Formula & System & Method & Remark & Result \\
\hline
InGaZnO$_{4}$ with an amorphous structure & Zn atom (bonded to 3 O; to 4 O without the defect; 2.16 Å from the defect) at an O vacancy with one H 4.0 Å away (charge -1; as H on metal; the missing O was bonded to 1 In, 1 Ga and 1 Zn; the metals nearest to the vacant site are Ga at 1.4 Å, In at 1.7 Å, Zn at 2.2 Å, Zn at 3.3 Å and In at 3.5 Å) & HSE06 on r2SCAN geometries & such values missed their lab check; a learned potential made the glass; metals trap two of the electrons, and in HSE06 such forms are almost never as stable as charge +1 & nuclear quadrupole coupling constant C_Q of ⁶⁷Zn 51.0 MHz \\
amorphous In-Ga-Zn oxide (In:Ga:Zn = 1:3:6) & Zn atom (bonded to 4 O; 3.31 Å from the defect) at an O vacancy (charge 0; the missing O was bonded to 1 Ga and 3 Zn; nearest metals Zn at 1.4 Å, Ga at 1.6 Å, Zn at 2.4 Å, Zn at 2.6 Å and Zn at 3.3 Å) & HSE06 on r2SCAN geometries & such values missed their lab check; a learned potential made the glass; includes a lasting rearrangement of the glass & nuclear quadrupole coupling constant C_Q of ⁶⁷Zn 32.9 MHz \\
amorphous mixed oxide of indium, gallium and zinc in the atomic proportions 2:1:1 & Zn atom (neighbours O at 1.90, 1.97 and 2.02 Å; H at 1.64 Å; nearest metal Zn at 2.72 Å; 1.64 Å from the defect) at an O vacancy with one H 2.3 Å away (charge -1; as H on metal; the missing O was bonded to 1 In, 1 Ga and 1 Zn; the metals nearest to the vacant site are Ga at 1.6 Å, In at 1.8 Å, Zn at 2.6 Å, Zn at 2.9 Å and Ga at 3.4 Å) & LAK on r2SCAN geometries & such values missed their lab check; a learned potential made the glass; metals trap two of the electrons, and in HSE06 such forms are almost never as stable as charge +1; the sign means little, as η is near 1 & nuclear quadrupole coupling constant C_Q of ⁶⁷Zn -19.2 MHz; EFG tensor asymmetry 0.91 \\
amorphous In-Zn oxide (In:Zn = 2:1) & Zn atom (with a share of the trapped electrons; neighbours O at 1.90, 2.07 and 2.13 Å; nearest metal In at 2.56 Å; 3.78 Å from the defect) at interstitial H (charge -1; as a hydroxyl; nearest metals Zn at 2.5 Å, Zn at 2.7 Å, In at 2.7 Å, In at 3.0 Å and In at 3.0 Å) & r²SCAN & such values missed their lab check; a learned potential made the glass; the structure isn't a minimum in HSE06; it may ionize in a larger cell; metals trap two of the electrons, and in HSE06 such forms are almost never as stable as charge +1; includes a lasting rearrangement of the glass; the sign means little, as η is near 1 & nuclear quadrupole coupling constant C_Q of ⁶⁷Zn -19.5 MHz; EFG tensor asymmetry 0.98 \\